Ba2MgIn3 (space group Cm), at 1 GPa / MACE-MPA-0 (machine-learned potential) / lowest zone-centre optic mode frequency (negative when imaginary) 56.14 cm-1
Heusler TaNi2Ga / HSE06 / lowest zone-centre optic mode frequency (negative when imaginary) 149.3 cm-1
Zn4HgSTe4 (space group R3m) / MACE-MPA-0 (machine-learned potential) / lowest zone-centre optic mode frequency (negative when imaginary) 22.03 cm-1
vanadium antimonide V3Sb (space group Pm-3n), on the lattice of V3Ge / HSE12s / lowest zone-centre optic mode frequency (negative when imaginary) 128.8 cm-1
K5H4F (space group C2/m) / PBEsol / lowest zone-centre optic mode frequency (negative when imaginary) 76.84 cm-1
Cs2OsZnC6N6 (space group Fm-3m) / MACE-MPA-0 (machine-learned potential) / lowest zone-centre optic mode frequency (negative when imaginary) 21.52 cm-1
Mg3GeN3 (space group R-3) / r2SCAN / lowest zone-centre optic mode frequency (negative when imaginary) 130.9 cm-1 / directionally averaged lattice thermal conductivity κL at 300 K 5.355 W/m-K / lattice thermal conductivity κ⊥ (normal to c) at 300 K 5.665 W/m-K / Tr(κL)/3 at 300 K with zero isotopic mass variance 5.392 W/m-K
Mg2C3 (space group Pnnm), -1.2% biaxial strain in the (001) plane / PBEsol / lowest zone-centre optic mode frequency (negative when imaginary) 98.03 cm-1 / mean high-frequency relative permittivity 5.604 / zero-frequency electronic refractive index (directional average) 2.367